Task: estimate the r2SCAN+rVV10 with HSE06 band edges result for vanadium (V, which isn't a vacancy) on Al's site in In3AlAs4 in P-43m (an ordered alloy) (remark: spin-orbit coupling matters here, and is left out; less sure for a partly filled d or f shell; a charge may not be stable; this method missed its lab check).
Answer: trap level Et − Ev (+/0) 0.02 eV and trap depth Ec − Et (+/0) 1.02 eV